Computed values

Task: estimate the PBEsol result for the (11-20) surface of CdHgTe2 [R3m] (4.7 Å film).
Answer: conduction band minimum below the vacuum level 3.6 eV

Task: estimate the PBEsol result for tetragonal YSiGeTaO8 [I-4, tetragonal] (remark: doubtful).
Answer: highest Gamma-point phonon wavenumber of the calculated cell 829.4 cm-1

Q: What does LDA give for monoclinic ZrHf3O8 [P2_1, monoclinic] (remark: doubtful: it includes the strain energy of another functional's geometry)?
A: The formation energy referenced to the Pbca phases of HfO2 and ZrO2 is 0.338 meV/atom.

Task: estimate the PBEsol result for triclinic Cd3ZnK4O6 [P1, triclinic].
Answer: orientationally averaged effective hole mass (harmonic average) 0.619 m_0 and formation energy referenced to the P21/c phases of K2Cd2O3 and K2Zn2O3 1.693 meV/atom

Task: estimate the PBE result for FeCo2Ni2 [I4/mmm].
Answer: near-Fermi-level density of states (DOS, window half-width ≈ 0.2 eV) 1.137 states/eV per atom, spin polarization near the Fermi level -70.59 % and largest on-site spin moment 2.575 μB

Task: estimate the HSE06 result for InGaAl2N4 [Cm].
Answer: calculated largest gap near EF 2.983 eV and calculated energy of the lowest unoccupied state relative to the highest occupied state 2.983 eV

Task: estimate the PBEsol result for brannerite-type cadmium metavanadate [C2/m, monoclinic].
Answer: ε∞ (isotropic average) 6.196 and long-wavelength refractive index n∞ averaged over polarisation directions 2.489

Task: estimate the PET-OMat-S (machine-learned potential) result for Nb2AsP [Imm2] (remark: without LO-TO splitting).
Answer: top zone-centre optical mode 358 cm-1

Task: estimate the PBE result for hexagonal tungsten mononitride (10-10) [P6_3mc, hexagonal] (d_slab = 10.1 Å).
Answer: near-Fermi-level density of states (DOS, window half-width ≈ 0.4 eV) 0.618 states/eV per atom

Task: estimate the HSE06 result for rhombohedral indium sulfide (11-20) [R-3, rhombohedral] (d_slab = 12.9 Å).
Answer: conduction band minimum below the vacuum level 5.2 eV

Q: What does PBEsol give for hexagonal GaTi2 (10-10) [P6_3/mmc, hexagonal] (d_slab = 11.6 Å)?
A: The mean distance to the closest neighbouring atom is 2.590 Å, the separation of the film's two opposite outermost atomic planes is 10.36 Å and the shortest interatomic distance is 2.548 Å.

Task: estimate the PBEsol result for tetragonal lanthanum dicarbide (100) [I4/mmm, tetragonal] (d_slab = 9.7 Å).
Answer: near-Fermi-level density of states (DOS, window half-width ≈ 0.2 eV) 0.346 states/eV per atom

Q: What does PBE give for cubic hafnium oxysulfide (001) [P2_13, cubic] (d_slab = 5.6 Å) (remark: doubtful: it includes the strain energy of another functional's geometry)?
A: The surface energy γ is 1.3 J/m2.

Q: What does HSE06 give for rhombohedral AlInCdO4 (11-20) [R3m, rhombohedral] (d_slab = 6.7 Å)?
A: The conduction band minimum below the vacuum level is 4.4 eV.

Task: estimate the PET-OMAD-S (machine-learned potential) result for monoclinic SiGe2P4 [P2_1/m, monoclinic].
Answer: formation enthalpy 0.2 eV per atom

Q: What does PBE+D3(BJ) give for Vac_Pb^× in cubic PbCdNa2 [F-43m, cubic] (simulation box of 32 atoms)?
A: The near-Fermi-level density of states (DOS, window half-width ≈ 0.4 eV) is 0.262 states/eV per atom.

Q: What does PBE give for A15 GaMo3 [Pm-3n, cubic]?
A: The near-Fermi-level density of states (DOS, window half-width ≈ 0.4 eV) is 0.462 states/eV per atom.

Task: estimate the r2SCAN+SOC result for tetragonal Cu2SrSb2 (110) [P4/nmm, tetragonal] (d_slab = 9.0 Å).
Answer: workfunction 4.1 eV

Q: What does PBE give for orthorhombic Hf3O8 (010) [Cmmm, orthorhombic] (d_slab = 5.6 Å)?
A: The surface energy γ is 0.7 J/m2.

Task: estimate the AM05 result for MgCdSe2 [P3m1] (remark: doubtful: it includes the strain energy of another functional's geometry).
Answer: formation enthalpy -0.9 eV per atom

Task: estimate the MEAM (force field) result for rhombohedral Fe3Mn (11-20) [R-3m, rhombohedral] (d_slab = 7.2 Å).
Answer: surface energy γ 2.1 J/m2

Q: What does PBEsol give for NiAs-type SnCu [P63/mmc]?
A: The near-Fermi-level density of states (DOS, window half-width ≈ 0.4 eV) is 0.299 states/eV per atom.

Task: estimate the PBE result for Nb substituting for Mo in WMo [Cmmm] (25% Nb).
Answer: near-Fermi-level density of states (DOS, window half-width ≈ 0.4 eV) 0.500 states/eV per atom

Q: What does r2SCAN+D3(BJ) give for the (11-20) surface of Al4P2AsSb [R3m] (6.1 Å film)?
A: The conduction band minimum below the vacuum level is 5.0 eV.